Formula & Case & Method & Remark & Result \\
\hline
InGaZnO$_4$ with an amorphous structure & O atom (bonded to 3 Ga at 1.85 to 1.91 Å), defect-free, melt-quenched sample 1 & HSE06 on r2SCAN geometries & such values missed their lab check; a learned potential made the glass & C_Q(¹⁷O) 5.57 MHz \\
amorphous In-Ga-Zn oxide (In:Ga:Zn = 3:1:2) & O atom (bonded to 3 In and 1 Ga; 2.98 Å from the defect) at interstitial H (charge -1; as H on metal; nearest metals Ga at 1.7 Å, In at 1.9 Å, Zn at 2.2 Å, Ga at 3.0 Å and In at 3.4 Å) & LAK on r2SCAN geometries & such values missed their lab check; a learned potential made the glass; the structure isn't a minimum in HSE06; usually not the lowest form at this charge & C_Q(¹⁷O) 2.71 MHz \\
amorphous phase of In-Ga-Zn-O with 4:2:3 cation stoichiometry & O atom (bonded to 3 In and 1 Zn; 3.75 Å from the defect) at interstitial H (charge -1; as H on metal; nearest metals In at 1.8 Å, Zn at 1.8 Å, Ga at 2.8 Å, In at 2.9 Å and Zn at 3.0 Å) & HSE06 on r2SCAN geometries & such values missed their lab check; a learned potential made the glass; usually not the lowest form at this charge & C_Q(¹⁷O) -2.83 MHz \\
amorphous In-Ga-Zn oxide (In:Ga:Zn = 2:2:1) & O atom (bonded to 2 In and 2 Zn; 3.88 Å from the defect) at interstitial H (charge -1; as H on metal; nearest metals In at 1.8 Å, In at 1.9 Å, Ga at 2.7 Å, Ga at 3.2 Å and In at 3.4 Å) & LAK on r2SCAN geometries & such values missed their lab check; a learned potential made the glass; usually not the lowest form at this charge & C_Q(¹⁷O) 1.52 MHz \\
amorphous indium zinc oxide with an atomic In:Zn ratio of 5:1 & O atom (bonded to 3 In; 3.01 Å from the defect) at interstitial H (charge -1; as a hydroxyl; nearest metals In at 2.6 Å, In at 2.7 Å, In at 2.8 Å, In at 2.9 Å and In at 2.9 Å) & HSE06 on r2SCAN geometries & such values missed their lab check; a learned potential made the glass; it may ionize in a larger cell; metals trap two of the electrons, and in HSE06 such forms are almost never as stable as charge +1; includes a lasting rearrangement of the glass & C_Q(¹⁷O) 5.38 MHz \\
amorphous phase of In-Ga-Zn-O with 10:1:1 cation stoichiometry & O atom (bonded to 3 In and 1 Ga; 3.32 Å from the defect) at interstitial H (charge -1; as H on metal; nearest metals In at 1.8 Å, In at 1.9 Å, Ga at 3.1 Å, Ga at 3.3 Å and In at 3.3 Å) & r2SCAN & such values missed their lab check; a learned potential made the glass; usually not the lowest form at this charge; includes a lasting rearrangement of the glass & C_Q(¹⁷O) -2.49 MHz; quadrupolar asymmetry 0.67 \\